DFT results

compound; system; method; remark; E_b(H) referenced to H interstitial 5.5 Å inside a-InGa3Zn2O8, bound > 0, E_F = E_V of a-InGa3Zn2O8 [eV]; H binding energy relative to interstitial H 5.5 Å into a-InGa3Zn2O8, positive if bound, E_F at midgap of a-InGa3Zn2O8 [eV]; binding energy of H relative to interstitial H at 5.5 Å into the amorphous InGa3Zn2O8, positive for bound, E_F at the a-InGa3Zn2O8 CBM [eV]
Al_Ga with added H near the a-Al2O3/a-InGa3Zn2O8 interface; 0.3 Å deep in a-InGa3Zn2O8, measured from interface 1; DFT-r2SCAN; "one site in one model; not checked against measurements"; -0.08; -0.08; -0.08